DFT results

At the HSE06+D3(BJ) level, a zinc substitutional on indium (Zn_In) in InGa7Se6S2 (#156) (1 in 4) (remark: doubtful) shows a net spin magnetic moment per cell of 0.500 Bohr magnetons and a maximum local spin moment of 0.106 Bohr magnetons.
According to HSE06+D3(BJ), an ultrathin sheet of gallium monosulfide (#12) (3 layers) has a conduction-band effective mass of 0.29 m0.
According to DFT-LDA, the (001) surface of Ag3Al (C2/c) (4.7 Å film) (remark: doubtful: it includes the strain energy of another functional's geometry) has a surface energy per unit area of 1.14 J m-2.
At the hybrid DFT (HSE06) level, neutral antisite sulfur on the tin sublattice (S_Sn) (next to 3 S) in Sn2SSe (#160) (28-atom cell) shows a calculated largest spacing between adjacent energy levels near the Fermi level of 0.656 eV and a calculated E_LUMO − E_HOMO of 0.000 eV.
According to BLYP, a neutral Al vacancy (site 3 of 3) in Rh4PtAl5 (P4/mmm) (40-atom cell) has an average DOS within approximately ±0.4 eV of the Fermi level of 0.297 states/eV per atom.
According to DFT (r2SCAN), a zinc substitutional on aluminum (Zn_Al) (next to 3 As and 1 P) in Ga4Al2P5As (#156) (1 in 6) has a calculated largest spacing between adjacent energy levels near the Fermi level of 1.277 eV and a calculated E_LUMO − E_HOMO of 0.000 eV.
At the hybrid DFT (HSE06) level, In2GaPAs2 (#6) shows a calculated largest spacing between adjacent energy levels near the Fermi level of 0.640 eV and a calculated E_LUMO − E_HOMO of 0.640 eV.
At the DFT (PBEsol) level, Fe5PtPdNi3 (#38) shows a ΔEf of -0.07 eV per atom.
According to r²SCAN+rVV10, a lutetium substitutional on tellurium (Lu_Te) (3-fold site) in beta-diarsenic tritelluride (1 in 21) has an energy of substitution of -1.72 eV.
According to DFT (r2SCAN), a platinum substitutional on tantalum (Pt_Ta) in M-type lutetium orthotantalate (#15) (1 in 4) has an energy of substitution of 10.71 eV.
At the PET-MAD-S 1.6 (machine-learned potential) level, Ti2TaZn6 (#191) shows a bulk modulus of 105 GPa.
At the DFT (PBEsol) level, Ca3Ag2F8 (#10) shows a conduction-band effective mass of 0.96 m0.
According to vdW-DF-C09, CoFe (#166) has a net magnetization of 2.19 Bohr magnetons per atom. As measured, CoFe (CsCl type (B2), Pm-3m) has a saturation moment per atom of 2.35 μB (atomically ordered).
At the hybrid DFT (HSE06) level, a Rb2PtAs2(100) slab (#63) (6.6 Å film) shows a calculated lowest direct bandgap of 1.056 eV.
According to rev-vdW-DF2, a thin (110)-oriented layer of Sr2Ir (about 8 Å thick, with Pt for the outermost Ir) (remark: doubtful) has an average DOS within approximately ±0.2 eV of the Fermi level of 0.606 states/eV per atom.
At the rev-vdW-DF2 level, HfZr2Se3TeS2 (#8) shows a ΔEf of -1.39 eV per atom.